Calculated properties

According to r2SCAN ΔSCF on HSE06 geometries, a Si atom (bonded to 4 O at 1.61 to 1.64 Å; 4.2 Å from the defect's centre; 2.5 Å into the amorphous SiO2 from the interface at the Si face (0001) of 4H-SiC) at a regular C-C bond with added F (charge +1; 0.2 Å into the 4H-SiC from the interface at the Si face (0001) of 4H-SiC) in a stack of SiO₂/4H-SiC (polar faces, model 4) (remark: atoms' shifts narrowly missed their lab check; one small model of the interface; the passivant doesn't stay bonded at the defect; a bond of the stack has broken; the named bond stays whole, and another breaks; the frozen core made Si's shifts 12% too large in test molecules) has a Si 2p core-level shift relative to the same atom in the defect-free structure of 0.28 eV.
At the r2SCAN ΔSCF level, technetium replacing silicon in 4H-carborundum [P6₃mc, No. 186] (4H polytype, charge -1, on the Si site with 4 C at 1.89 to 1.90 Å, atom: Si with 4 C at 1.83 to 1.90 Å, 3.1 Å from the defect) (remark: such values missed their lab check; the frozen core may make Si's shifts 10 to 20% too large) shows a Si 2p BE shift referenced to the same crystallographic site in the pristine host of -0.60 eV, a Si 2p core-level binding energy shift relative to the average over Si sites in the perfect crystal of -0.62 eV, an initial-state contribution to the Si 2p core-level shift relative to the same site in the perfect crystal of -0.51 eV and a screening contribution to the Si 2p binding-energy shift with respect to the corresponding site in the pristine crystal of -0.09 eV.
At the r2SCAN ΔSCF on HSE06 geometries level, a Si atom (bonded to 3 Si at 2.33 to 2.36 Å; 2.2 Å from the defect's centre; 2.9 Å into the Si from the interface) at a Si vacancy (charge -1; spin moment 1 μB; 2.9 Å into the Si from the interface) in a stack of SiO₂/Si(110) interface (remark: atoms' shifts narrowly missed their lab check; one small model of the interface; the mean of any spin-split line; includes a move of the unpaired electrons, which photoemission may not show; the frozen core made Si's shifts 12% too large in test molecules) shows a Si 2p core-level shift relative to the same atom in the defect-free structure of -1.07 eV.
At the HSE06 ΔSCF level, a Si atom (bonded to 1 P at 2.33 Å and 3 Si at 2.35 to 2.37 Å; bonded to the added P; 1.8 Å into the Si from the Si/SiO2 interface at the channel's lower face) at a Si dangling bond (backed by two Si and one O) with P in place of the Si (charge 0; 0.3 Å into the Si from the Si/SiO2 interface at the channel's lower face) in a stack of La-doped HfO₂/SiO₂ bilayer on the Si(001) substrate (remark: atoms' shifts narrowly missed their lab check; one small model of the interface; the frozen core made Si's shifts 12% too large in test molecules) shows a Si 2p core-level shift relative to the same atom in the defect-free structure of 0.27 eV.